Calculations on Bi₂Zr₅ [No. 15] with r²SCAN yield a formation enthalpy of -0.3 eV atom⁻¹.